hydroxylated α-Al₂O₃(0001) slab bearing 15.3 bridging OH per square nanometer of surface, band of the O-H stretch of OH bonded to two Al (2 modes per cell) at the reacting site before the step O-H* + (O)2HfCl2* → (O)3HfCl* + HCl (earlier: HfCl4 binds at O-H and loses Cl as HCl, then the grafted group loses Cl as HCl to another O-H), in-plane cell area of 1.4 nm² | r²SCAN+rVV10 (remark: such values missed their lab check in r2SCAN+rVV10) | harmonic band position averaged over modes with intensities as weights 3789 cm-1 | Morse estimate of the anharmonic vibrational wave number 3600 cm-1 | harmonic band position after H → D exchange 2757 cm-1
hexagonal lanthana [P3̄m1], strontium substitutional on lanthanum (Sr_La), net magnetization 2 μB (q = +1), 1 μB (q = 0) | DD-r²SCAN (remark: the same atoms are lower as another defect) | mass-weighted lattice relaxation ΔQ between the +1 and 0 charge states 3.86 amu^½ Å | maximum displacement of any atom between the q = +1 and q = 0 geometries 0.17 angstrom
the aqueous cleavage of the Si-N bond of SiF3-N(SiH3)2 (a cluster model of silicon nitride) by OH⁻, 2 further explicit waters, etchant at 1 mol/L, associative path | r²SCAN-D4/SMD//B3LYP-D4 (remark: this method missed its lab check) | G(reactant complex) − G(separated reactants) at 25 °C 32.8 kJ mol⁻¹ | Gibbs free energy of the intermediate (adduct) relative to the separated reactants at 25 °C -87.0 kJ mol⁻¹ | ΔG(TS2, Si–N cleavage + 2 H transfers) vs. separated reactants at 25 °C -18.9 kJ mol⁻¹ | relative Gibbs energy of the post-reaction complex (25 °C, separated reactants as zero) -107.3 kJ mol⁻¹
interstitial H in amorphous In2O3 (in cells of 150 atoms), structure 5, 150 atoms per cell | HISS (remark: a learned potential made the glass; the activation energy is too high, to judge by measurements on In-Ga-Zn oxides) | migration energy for long-range transport measured from the global-minimum site, charge state +1 1.23 eV
monoclinic HfO2 [P21/c], vacancy of Hf next to a vacancy of O, on the O site with 3 Hf neighbours at a mean 2.08 Å, net spin 1 μB at charge +1 and 0 μB at charge 0 | HISS (remark: other motions may carry the capture; such barriers missed their lab check, and real ones can be far lower) | Marcus barrier for electron capture in charge state +1 1.19 eV
TMS-silylated amorphous SiO₂ with 2.1 O-SiMe3 and 2.1 OH per nm², surface O atom (bonded to H and Si, and to Hf of the adsorbate; donating an H bond to O; 2.7 Å below the adsorbate-free surface's top heavy atom; one of 2 alike) beside intact adsorbed HfI4, surface coverage 0.69 nm⁻² | r²SCAN ΔSCF on r²SCAN+rVV10 geometries (remark: its lab check passed, but had no case like this; one small patch, and a learned potential made the glass; the surface is metastable, as it has a lower form) | O 1s binding energy (referenced to the vacuum level of the adsorbate-free surface, calibrated to one measured line) 538.05 eV | XPS chemical shift of O 1s from the substrate component 0.47 eV | initial-state contribution to the O 1s core-level shift relative to the substrate peak 0.61 eV | core-hole screening contribution to the O 1s BE shift relative to the substrate signal -0.14 eV
H diffusion along the coherent interface of Ir(111) with Ru(0001), domain matching at 1:1 surface unit cells, 0° twist, Ru carrying strains of 0.5% and 0.5% | PBEsol (remark: the same calculation in r2SCAN missed its lab check; an idealized interface; the defect probably lies lower away from the interface) | interstitial H energy relative to the most stable H site there 0.00 eV
thermal ALD of TiSi on Si-terminated TiSi(210) (axes b < c < a) from Ti(CH3)2Cp2, then Si2Cl6, then H2, doses: 10 Pa for 2 s then 100 Pa for 10 s then 100 Pa for 10 s, with 5 s purges | a mean-field microkinetic model on r²SCAN+rVV10//rev-vdW-DF2 (worse than guessing on published processes) (remark: this model missed its lab check; growth from the precursor alone may be false; the model has no sink for the precursor's carbon, so any that stays limits growth; some by-products' volatility is assumed; self-limited growth, with solid TiC favoured; the cycles swing, perhaps falsely, and their mean is taken) | net growth per cycle (GPC) of Si at 400 °C 0.61 atoms/nm² | net growth per cycle (GPC) of Ti at 400 °C 0.60 atoms/nm²
amorphous In-Zn-O with In:Zn = 2:1, O atom (bonded to 1 In and 3 Zn; 1.90 Å from the defect) at interstitial H (charge +1; as a hydroxyl; nearest metals Zn at 2.4 Å, Zn at 2.5 Å, In at 2.6 Å, Zn at 2.6 Å and Zn at 3.0 Å) | r2SCAN (remark: not checked against measurements; a learned potential made the glass; without the cell's charged background, about 0.2 eV higher per unit of positive charge; with the core hole its sign may differ) | initial-state chemical shift of the O 1s binding energy from its mean in the defect-free film 0.16 eV | O 1s binding energy shift in the initial-state approximation, relative to the same atom without the defect 0.26 eV
t-KNbO₃(001) (space group P4mm) between TiN(001) electrodes in short circuit, 16 cation planes thick, ending in NbO2 below and KO above, rock-salt TiN strained to fit the film, started as one domain, polarized away from the top interface, at the interface that the polarization points away from | r²SCAN+rVV10 (remark: not checked against measurements; the electrode is strained by up to 6.0%) | density of atomic contacts across the interface between film-side O and electrode-side Ti 6.3 per nm² | shortest contact distance between film O and electrode Ti atoms 1.75 angstrom | avg. contact length, film O to electrode Ti 1.75 angstrom | density of atomic contacts across the interface between film-side K and electrode-side Ti 31.7 per nm² | shortest contact distance between film K and electrode Ti atoms 3.04 angstrom | avg. contact length, film K to electrode Ti 3.45 angstrom
gallium(III) nitride, zinc–magnesium complex (Zn_Ga–Mg_Ga), charge 0, spin 1, about Cs symmetry, nucleus: Ga with 4 N at 1.92 to 1.95 Å, 1.92 Å from the atom with the most spin, mean of 2 alike | DD-PBE0 on HSE06 geometries (remark: probably depends on the cell's size) | e²qQ/h for ⁶⁹Ga 4.70 MHz | Voronoi spin population of the atom -0.005 electrons
gallium(III) arsenide, interstitial tungsten atom (Wᵢ), charge +2, spin 1, about C3v symmetry, nucleus: W with 4 Ga at 2.56 to 2.69 Å and 6 As at 2.78 to 2.85 Å, part of the defect and with the most spin | r²SCAN on HSE06 geometries | Voronoi spin population of the atom 1.375 electrons
adsorbed NO on bare Al(111), coverage 0.91 per nm², reacted: split into N (on Al) and O (on Al), 1 N-O bond opened | RPBE (remark: the same calculation in r2SCAN+rVV10 missed its lab check; other products may be lower) | energy of reactive adsorption from the gas phase, negative for exothermic adsorption -6.10 eV
a-Si₂N₂O slab carrying 1.7 NH₂, 3.4 OH and 3.4 NH per nm² of surface, etch step (*N)(*O)2SiF + HF(g) + NH3(g) → (*N)(*O)SiF2 + *OH + NH3(g) (HF breaking the Si-O back bond, with NH3 as the proton's relay), Si bound before reaction to one F (1.59 Å), two O (1.62 and 1.62 Å) and one N (1.70 Å), of which the 1.62 Å bond breaks, 1.18 nm² in-plane cell | RPBE//r²SCAN+rVV10 (remark: not checked against measurements; a proton is already shared or passed in the adsorbed state; one patch of a glass that a learned potential made; one site of one small amorphous model; the surface is metastable, as it has a lower form) | ΔE_ads of the co-adsorbed reactant pair (negative if favorable) -0.89 eV
aluminum nitride, zinc–yttrium complex (Zn_Al–Y_Al), lowest-energy structure taken separately for each charge | HSE06 (remark: not checked against measurements) | defect relaxation volume for q = 0 15.5 Å^3 | strain derivative of the formation energy in charge state 0 under tensile biaxial strain in the (001) plane -409 meV/% | rate of change of the formation energy with uniaxial-stress tensile strain along [100], q = 0, lowest value over orientations -149 meV/% | highest slope of formation energy vs. tensile strain among defect orientations, uniaxial stress along [100], charge 0 -138 meV/%
CH₃OH on Br-precovered Mo(321) (6.3 Br/nm²), in-plane cell area 1.11 nm² | RPBE//rev-vdW-DF2 (remark: the same calculation in rev-vdW-DF2 missed its lab check on clean surfaces) | E_ads (negative if bound) 0.07 eV | change in E_ads with respect to the pristine surface (positive = less strongly bound) 0.52 eV